Computed values

Crystal & Space group & Case & Functional & Result \\
\hline
W & #223 & substitutional zirconium (12-fold site), 1 in every 32 substituted & r²SCAN & electronic DOS in a window of about ±0.4 eV centered on the Fermi energy 0.443 states/eV per atom \\
Mg3Zn8Ga & Cm & neutral Zn vacancy (site 4 of 6), 36-atom cell & HSE06 & electronic DOS in a window of about ±0.4 eV centered on the Fermi energy 0.257 states/eV per atom \\
Sc3SiC & #221 & tin replacing silicon, 1 in every 7 substituted & r²SCAN & electronic DOS in a window of about ±0.4 eV centered on the Fermi energy 0.427 states/eV per atom \\
Ru2Co7Cu7 & P3m1 & Fe substituting for Co (site 6 of 7), 14.3% Fe & PBEsol & electronic DOS in a window of about ±0.4 eV centered on the Fermi energy 0.829 states/eV per atom; DOS spin polarization near EF -36.43 %; net spin magnetic moment per cell 11.7 μB; maximum local spin moment 2.495 μB \\
UB2C & Pmma & - & rVV10 & electronic DOS in a window of about ±0.4 eV centered on the Fermi energy 1.004 states/eV per atom \\
Ni6ZnAl8 & #148 & neutral nickel antisite on the aluminum site (6-fold site), 60 atoms per supercell & r2SCAN+rVV10 & electronic DOS in a window of about ±0.4 eV centered on the Fermi energy 0.376 states/eV per atom \\
Ta2TiO6 & #12 & - & PBEsol & electronic DOS in a window of about ±0.4 eV centered on the Fermi energy 0.473 states/eV per atom; DOS spin polarization near EF 4.19 %; maximum local spin moment 0.370 μB \\
Ta2FeB2 & #127 & gallium replacing boron, 1 in every 12 substituted & r²SCAN & electronic DOS in a window of about ±0.4 eV centered on the Fermi energy 0.333 states/eV per atom; DOS spin polarization near EF 15.14 %; net spin magnetic moment per cell 12.27 μB; maximum local spin moment 2.183 μB \\